[PBEsol] (11-20)-oriented RhPt3 surface [R-3m], slab thickness = 8.2 Å: work function Φ = 5.34 eV